Simulation summary

* Sn2Si3C4Ge (space group P3m1), point defect P_C (next to 3 Si and 1 Sn), substitution level 1/16: DFT-PBE energy of substitution -0.66 eV
* Ga5AlAs6 (space group R3), Si substituting for As (site 3 of 4), 1 in 12: PET-OMat-S (machine-learned potential) energy of substitution 1.26 eV
* metallic silver (space group Fm-3m), point defect Zn_Ag, substitution level 1/27: PET-OMAD-S (machine-learned potential) energy of substitution -0.15 eV
* Hf4C3N (space group R-3m), P substituting for C (site 2 of 2), 1 in 12: MACE-MPA-0 (machine-learned potential) energy of substitution 1.06 eV
* ordered Ga0.5Al0.5N (space group R3m), point defect Pb_Ga, substitution level 1/7: DFT-PBE energy of substitution 4.40 eV
* ZrGeTe (space group P4/nmm), point defect Br_Te, substitution level 1/8: PET-OMat-S+D3(BJ) (machine-learned potential) energy of substitution -0.14 eV
* yttrium platinum bismuth (space group F-43m), point defect Ag_Pt, substitution level 1/8: DFT-PBE (remark: doubtful: it includes the strain energy of another functional's geometry) energy of substitution 1.92 eV
* zinc gallium oxide (space group I4_1/amd), point defect Sb_Zn, substitution level 1/4: PW91 (remark: doubtful: it includes the strain energy of another functional's geometry) energy of substitution 4.33 eV